Sb_Si at the (114)[11̄0] symmetric tilt grain boundary in C11b MoSi₂, optimal segregation site, A = 0.81 nm² per solute atom | DFT (r2SCAN) | shortest Sb-Mo distance from the solute: 2.73 Å | shortest Sb-Si distance from the solute: 2.79 Å | Bader charge of the Sb solute: -0.06 e | Voronoi volume of the Sb solute: 17.9 Å³